DFT results

| crystal | space group | case | method | remark | result |
|---|---|---|---|---|---|
| Au4GaSn | R3 | - | PBEsol | - | density of states within about 0.2 eV of the Fermi level 0.302 states/eV per atom |
| AlNbP$_{2}$ | P3m1 | under an applied pressure of 12 GPa | PBEsol | doubtful: the k-mesh, or the interpolation on it, may be too coarse | density of states within about 0.2 eV of the Fermi level 0.852 states/eV per atom; mean Fermi velocity 3.332 10⁵ m/s |
| WSe3 | Imma | - | r2SCAN | - | density of states within about 0.2 eV of the Fermi level 0.514 states/eV per atom |
| SnTiSe$_{4}$ | P2/m | -3% isotropic strain within the (100) plane | LDA | - | density of states within about 0.2 eV of the Fermi level 0.261 states/eV per atom; energy relative to the unstrained cell 13.01 meV/atom; mean in-plane stress, positive in tension -3.292 GPa |